DFT results

With HSE06 on r²SCAN geometries, we obtain for a Ga atom (neighbours O at 1.84, 1.88, 2.05 and 2.08 Å; H at 1.63 Å; nearest metal Zn at 2.89 Å; 1.63 Å from the defect) at an O vacancy holding two H (charge 0; as two H on metals; the missing O was bonded to 2 Ga and 2 Zn; nearest metals Zn at 1.9 Å, Ga at 2.0 Å, Ga at 2.1 Å, Zn at 2.4 Å and Zn at 3.4 Å) in amorphous oxide with a metal composition of In:Ga:Zn = 1:3:2 (remark: such values missed their lab check; a learned potential made the glass) a NQCC C_Q for Ga-71 of 17.2 MHz and an EFG tensor asymmetry of 0.10.
With LAK on r²SCAN geometries, we obtain for a Ga atom (bonded to 5 O at 1.85 to 2.03 Å) in amorphous Ga-Zn oxide (Ga:Zn = 1:1) (defect-free, quenched sample 5) (remark: such values missed their lab check; a learned potential made the glass) a NQCC C_Q for Ga-71 of -15.1 MHz.
Calculations on a Ga atom (bonded to 4 O; 2.95 Å from the defect) at an O vacancy (charge +2; the missing O was bonded to 1 In and 2 Ga; nearest metals Ga at 1.7 Å, In at 2.4 Å, Ga at 2.9 Å, Ga at 3.0 Å and In at 3.4 Å) in amorphous oxide with a metal composition of In:Ga:Zn = 3:2:1 with LAK on r²SCAN geometries (remark: such values missed their lab check; a learned potential made the glass; includes a lasting rearrangement of the glass) yield a NQCC C_Q for Ga-71 of 19.4 MHz.
With r2SCAN, we obtain for a Ga atom (bonded to 4 O and 1 H; to 4 O without the defect; 1.79 Å from the defect) at interstitial H (charge -1; as H on metal; nearest metals Zn at 1.6 Å, Ga at 1.8 Å, Ga at 2.9 Å, Zn at 3.1 Å and Zn at 3.2 Å) in Ga-Zn-O in the amorphous phase (Ga:Zn at. ratio 2:1) (remark: such values missed their lab check; a learned potential made the glass; usually not the lowest form at this charge; the sign means little, as η is near 1) a NQCC C_Q for Ga-71 of 11.0 MHz and an EFG tensor asymmetry of 0.91.
With LAK on r²SCAN geometries, we obtain for a Ga atom (bonded to 5 O at 1.88 to 1.99 Å) in amorphous In-Ga oxide (In:Ga = 1:2) (defect-free, quenched sample 5) (remark: such values missed their lab check; a learned potential made the glass) a NQCC C_Q for Ga-71 of 9.3 MHz.
With r2SCAN, we obtain for a Ga atom (neighbours O at 1.83, 1.86 and 1.88 Å; H at 1.56 Å; nearest metal Ga at 3.19 Å; 1.56 Å from the defect) at an O vacancy holding one H (charge +1; as H on metal; the missing O was bonded to 3 Ga; nearest metals Ga at 1.7 Å, Ga at 2.3 Å, Ga at 2.5 Å, Ga at 2.9 Å and Ga at 3.3 Å) in Ga-Zn-O in the amorphous phase (Ga:Zn at. ratio 5:1) (remark: such values missed their lab check; a learned potential made the glass) a NQCC C_Q for Ga-71 of -17.8 MHz and an EFG tensor asymmetry of 0.34.
Calculations on a Ga atom (bonded to 4 O at 1.84 to 1.90 Å) in In-Ga-O in the amorphous phase (In:Ga at. ratio 2:1) (melt-quench model no. 6, without defects) with LAK on r²SCAN geometries (remark: such values missed their lab check; a learned potential made the glass) yield a NQCC C_Q for Ga-71 of 22.1 MHz.
Calculations on a Ga atom (bonded to 6 O; 3.82 Å from the defect) at an O vacancy holding one H (charge +1; as H on metal; the missing O was bonded to 3 Ga; nearest metals Ga at 1.7 Å, Ga at 1.9 Å, Ga at 2.8 Å, Ga at 2.9 Å and Ga at 3.2 Å) in amorphous Ga2O3 with LAK on r²SCAN geometries (remark: such values missed their lab check; a learned potential made the glass) yield a NQCC C_Q for Ga-71 of 21.4 MHz.
With r2SCAN, we obtain for a Ga atom (with a share of the trapped electrons; neighbours O at 1.86, 1.88 and 1.91 Å; nearest metal In at 2.76 Å; 1.31 Å from the defect) at an O vacancy with one H 3.9 Å away (charge -1; as H on metal; the missing O was bonded to 2 Ga and 1 Zn; the metals nearest to the vacant site are Ga at 1.3 Å, Ga at 2.1 Å, In at 2.1 Å, Ga at 3.3 Å and Ga at 3.4 Å) in amorphous oxide with a metal composition of In:Ga:Zn = 1:2:1 (remark: such values missed their lab check; a learned potential made the glass; metals trap two of the electrons, and in HSE06 such forms are almost never as stable as charge +1) a NQCC C_Q for Ga-71 of -13.6 MHz and an EFG tensor asymmetry of 0.64.
Calculations on a Ga atom (bonded to 4 O at 1.83 to 1.91 Å) (the higher in coupling of 2 such) in amorphous oxide with a metal composition of In:Ga:Zn = 2:3:1 (melt-quench model no. 5, without defects) with r²SCAN with semicore states (remark: such values missed their lab check; a learned potential made the glass) yield a NQCC C_Q for Ga-71 of -15.7 MHz.
Calculations on a Ga atom (bonded to 4 O; 3.79 Å from the defect) at an O vacancy (charge +2; the missing O was bonded to 1 Ga and 2 Zn; nearest metals Zn at 1.7 Å, Ga at 2.6 Å, Zn at 3.1 Å, Zn at 3.2 Å and Ga at 3.3 Å) in amorphous Ga-Zn oxide (Ga:Zn = 1:2) with LAK on r²SCAN geometries (remark: such values missed their lab check; a learned potential made the glass) yield a NQCC C_Q for Ga-71 of -9.1 MHz.
With r2SCAN, we obtain for a Ga atom (bonded to 4 O; 3.86 Å from the defect) at interstitial H (charge -1; as a hydroxyl; nearest metals Ga at 2.5 Å, In at 2.7 Å, In at 2.8 Å, In at 3.2 Å and Ga at 3.2 Å) in amorphous oxide with a metal composition of In:Ga:Zn = 1:4:1 (remark: such values missed their lab check; a learned potential made the glass; metals trap two of the electrons, and in HSE06 such forms are almost never as stable as charge +1) a NQCC C_Q for Ga-71 of 13.8 MHz and an EFG tensor asymmetry of 0.66.